HSE06-D3(BJ) on r2SCAN+rVV10 geometries predicts that a bilayer of ZrSSe (S-Zr-Se from the bottom) on ZrSSe (Se-Zr-S from the bottom) in AcB BcA stacking (registry given bottom first, anions in caps) (remark: not checked against measurements; sensitive to the layer spacing, which this method didn't relax) has an energy relative to AcB CaB stacking of 102.56 meV per unit cell.
r2SCAN+rVV10 predicts that a bilayer of BiTeCl (Te-Bi-Cl from the bottom) on BiTeCl (Cl-Bi-Te from the bottom) with its upper layer shifted 5/12 of the cell's long diagonal from AcB BcA stacking (sites lettered from the bottom, anions in capitals, AcB CaB is at 1/3) (remark: not checked against measurements) has an energy relative to AcB CaB stacking of 12.35 meV per unit cell, a perpendicular distance between facing atomic planes of neighbouring layers of 3.406 angstrom and a ΔV (top vacuum − bottom vacuum) of -19.2 mV.